Calculated properties

formula & symmetry & case & method & remark & surface energy referenced to the bulk and molecular H$_{2}$ [J/m^2] \\
\hline
diamond-cubic Ge & Fd-3m, cubic & (111) surface, 6.7-Å-thick slab passivated with hydrogen & r2SCAN & doubtful: it includes the strain energy of another functional's geometry & 0.284 \\
zinc blende Si$_{0.5}$Ge$_{0.5}$ & - & (110) surface, 7.9-Å-thick slab passivated with hydrogen & LDA & - & 0.182 \\